First-principles data

DFT-PBEsol gives LuRhF6 in R-3, #148 a bulk modulus B of 13 GPa.

MACE-MPA-0 (machine-learned potential) predicts that ordered In0.4Al0.6Sb in R-3m, #166 has a bulk modulus B of 47 GPa.